Calculated properties

r²SCAN+rVV10 gives Cd2Sn2As3P (space group C2) an elastic stiffness C46 of 0.2 GPa.
r²SCAN+rVV10 gives C₁₃H₁₈N₂O₇ (space group P1) an elastic stiffness C11 of 27.5 GPa, an elastic stiffness C12 of 7.2 GPa, an elastic stiffness C13 of 16.3 GPa, an elastic stiffness C22 of 35.8 GPa, an elastic stiffness C23 of 11.1 GPa and an elastic stiffness C33 of 21.9 GPa.
r²SCAN+rVV10 predicts that C₈H₉NO₂S (space group P1̄) has an elastic stiffness C11 of 37.0 GPa, an elastic stiffness C12 of 15.2 GPa, an elastic stiffness C13 of 15.5 GPa, an elastic stiffness C22 of 25.4 GPa, an elastic stiffness C23 of 16.5 GPa and an elastic stiffness C33 of 28.0 GPa.
r²SCAN predicts that Mg₂Pd₃Zn₃ (space group Pmmm) has an elastic stiffness C44 of 72.9 GPa, an elastic stiffness C55 of 68.9 GPa and an elastic stiffness C66 of 35.2 GPa.
r²SCAN gives Ti3Nb3Ge4 (space group Amm2) an elastic stiffness C11 of 237 GPa, an elastic stiffness C12 of 101 GPa, an elastic stiffness C13 of 101 GPa, an elastic stiffness C22 of 308 GPa, an elastic stiffness C23 of 119 GPa and an elastic stiffness C33 of 314 GPa.
r²SCAN+rVV10 gives Ba₂(C₂HO₄)₂(C₂O₄)·2H₂O (space group P2₁/c) an elastic stiffness C46 of -1.7 GPa.
r²SCAN predicts that BaZrV₂O₈ (space group C2/m) has an elastic stiffness C11 of 54.2 GPa, an elastic stiffness C12 of 36.4 GPa, an elastic stiffness C13 of 26.2 GPa, an elastic stiffness C22 of 147 GPa, an elastic stiffness C23 of 55.0 GPa and an elastic stiffness C33 of 106 GPa.
r²SCAN predicts that Ba₃Al₂Si₄ (space group C2/m) has an elastic stiffness C46 of -2.4 GPa.
r²SCAN+rVV10 predicts that C₁₀H₁₄ (space group P2₁/c) has an elastic stiffness C11 of 12.9 GPa, an elastic stiffness C12 of 8.2 GPa, an elastic stiffness C13 of 6.0 GPa, an elastic stiffness C22 of 11.3 GPa, an elastic stiffness C23 of 6.4 GPa and an elastic stiffness C33 of 13.3 GPa.
r²SCAN gives CuMgSi₂O₆ (space group C2/c) (remark: elastically unstable) an elastic stiffness C11 of 199 GPa, an elastic stiffness C12 of 57.2 GPa, an elastic stiffness C13 of 63.5 GPa, an elastic stiffness C22 of 163 GPa, an elastic stiffness C23 of 86.2 GPa and an elastic stiffness C33 of 302 GPa.
r²SCAN+rVV10 predicts that C₁₄H₁₂Cl₆Si₂ (space group P1̄) has an elastic stiffness C44 of 4.5 GPa, an elastic stiffness C55 of 6.6 GPa, an elastic stiffness C66 of 5.3 GPa, an elastic stiffness C14 of -1.3 GPa, an elastic stiffness C15 of 1.7 GPa and an elastic stiffness C16 of -2.3 GPa.
r²SCAN predicts that Ca₂Pd₆As (space group C2/m) has an elastic stiffness C11 of 156 GPa, an elastic stiffness C12 of 79.3 GPa, an elastic stiffness C13 of 95.7 GPa, an elastic stiffness C22 of 172 GPa, an elastic stiffness C23 of 96.1 GPa and an elastic stiffness C33 of 147 GPa.
r²SCAN predicts that LaIrPtAl₂ (space group P4/nmm) has an elastic stiffness C11 of 191 GPa, an elastic stiffness C12 of 112 GPa, an elastic stiffness C13 of 99.9 GPa, an elastic stiffness C33 of 183 GPa, an elastic stiffness C44 of 44.5 GPa and an elastic stiffness C66 of 42.4 GPa.
r²SCAN gives V₃GaN (space group Cmcm) an elastic stiffness C11 of 281 GPa, an elastic stiffness C12 of 108 GPa, an elastic stiffness C13 of 101 GPa, an elastic stiffness C22 of 205 GPa, an elastic stiffness C23 of 93.2 GPa and an elastic stiffness C33 of 354 GPa.
r²SCAN+rVV10 predicts that Cd₃TeS₂ (space group Fdd2) has an elastic stiffness C44 of 23.0 GPa, an elastic stiffness C55 of 23.1 GPa and an elastic stiffness C66 of 8.4 GPa.
r²SCAN gives Zn₂GaCr₃Se₈ (space group R3̄m) an elastic stiffness C11 of 131 GPa, an elastic stiffness C12 of 51.0 GPa, an elastic stiffness C13 of 44.8 GPa, an elastic stiffness C33 of 142 GPa, an elastic stiffness C44 of 32.9 GPa and an elastic stiffness C14 of 9.5 GPa.
r²SCAN gives Mg₂ScTaN₄ (space group P2/m) an elastic stiffness C44 of 157 GPa, an elastic stiffness C55 of 121 GPa, an elastic stiffness C66 of 144 GPa, an elastic stiffness C15 of 28.3 GPa, an elastic stiffness C25 of -28.5 GPa and an elastic stiffness C35 of -31.5 GPa.
r²SCAN predicts that Ba8Ta7O24 (space group P3m1) has an elastic stiffness C11 of 238 GPa, an elastic stiffness C12 of 87.5 GPa, an elastic stiffness C13 of 78.7 GPa, an elastic stiffness C33 of 209 GPa, an elastic stiffness C44 of 47.6 GPa and an elastic stiffness C14 of -0.6 GPa.
r²SCAN+rVV10 gives C₂₄H₂₈N₂O₆ (space group P1̄) an elastic stiffness C44 of 9.3 GPa, an elastic stiffness C55 of 3.6 GPa, an elastic stiffness C66 of 4.7 GPa, an elastic stiffness C14 of 0.6 GPa, an elastic stiffness C15 of 0.9 GPa and an elastic stiffness C16 of -0.9 GPa.
r²SCAN predicts that YCuC (space group C2/m) has an elastic stiffness C44 of 59.6 GPa, an elastic stiffness C55 of 68.2 GPa, an elastic stiffness C66 of 32.6 GPa, an elastic stiffness C15 of -13.1 GPa, an elastic stiffness C25 of 16.1 GPa and an elastic stiffness C35 of 5.8 GPa.
r²SCAN+rVV10 gives ordered Sn₀.₂₅Ge₀.₇₅Se (space group Pm) an elastic stiffness C44 of 17.6 GPa, an elastic stiffness C55 of 19.3 GPa, an elastic stiffness C66 of 38.0 GPa, an elastic stiffness C15 of -0.7 GPa, an elastic stiffness C25 of 0.5 GPa and an elastic stiffness C35 of 1.5 GPa.
r²SCAN+U gives AgV₆O₁₅ (space group Cm) an elastic stiffness C46 of -5.8 GPa.
r²SCAN+U predicts that LuTiO₃ perovskite has an elastic stiffness C44 of 59.4 GPa, an elastic stiffness C55 of 76.7 GPa and an elastic stiffness C66 of 93.2 GPa.
r²SCAN+rVV10 gives SnS (space group Cmc2₁) an elastic stiffness C44 of 18.7 GPa, an elastic stiffness C55 of 38.4 GPa and an elastic stiffness C66 of 21.1 GPa.
r²SCAN gives ordered Hf₀.₅Ti₀.₅In₀.₅Al₀.₅ (space group P4mm) an elastic stiffness C11 of 188 GPa, an elastic stiffness C12 of 75.4 GPa, an elastic stiffness C13 of 69.3 GPa, an elastic stiffness C33 of 181 GPa, an elastic stiffness C44 of 86.3 GPa and an elastic stiffness C66 of 42.1 GPa.
r²SCAN gives ordered Ba₀.₅Sr₀.₅Ag (space group Fm3̄m) an elastic stiffness C11 of 45.9 GPa, an elastic stiffness C12 of 19.2 GPa and an elastic stiffness C44 of 13.2 GPa.
r²SCAN gives BaCuCrS₃ (space group Cmcm) an elastic stiffness C44 of 29.2 GPa, an elastic stiffness C55 of 35.8 GPa and an elastic stiffness C66 of 48.9 GPa.
r²SCAN predicts that NaPd₃H₂ (space group Cmmm) has an elastic stiffness C55 of 10.7 GPa and an elastic stiffness C66 of 36.8 GPa.
r²SCAN predicts that LaFeAl₄ (space group Pmma) has an elastic stiffness C11 of 148 GPa, an elastic stiffness C12 of 57.4 GPa, an elastic stiffness C13 of 32.9 GPa, an elastic stiffness C22 of 150 GPa, an elastic stiffness C23 of 52.9 GPa and an elastic stiffness C33 of 139 GPa.
r²SCAN gives K4Ti3S14 (space group C2/c) an elastic stiffness C11 of 42.0 GPa, an elastic stiffness C12 of 7.8 GPa, an elastic stiffness C13 of 19.4 GPa, an elastic stiffness C22 of 36.9 GPa, an elastic stiffness C23 of 13.7 GPa and an elastic stiffness C33 of 33.6 GPa.
r²SCAN+rVV10 predicts that BaSrZn₃ (space group Cmcm) has an elastic stiffness C44 of 12.0 GPa, an elastic stiffness C55 of 14.2 GPa and an elastic stiffness C66 of 11.6 GPa.
r²SCAN predicts that Zr₂PdCu (space group Amm2) has an elastic stiffness C44 of 2.0 GPa, an elastic stiffness C55 of 69.4 GPa and an elastic stiffness C66 of 69.0 GPa.